{"formula": "LiFeSn2O6(001) surface", "sg": "C2/c", "case": "11.0 Å film", "xc": "HSE06", "remark": "not the ground state", "E_vac − E_CBM [eV]": 4.88}